{"compound": "ScNi₂Si₂", "space_group": "I4/mmm", "method": "r²SCAN", "heat of formation [eV per atom]": -0.8}
{"compound": "dimorphite (tetraarsenic trisulfide)", "method": "r²SCAN+rVV10", "heat of formation [eV per atom]": -0.1}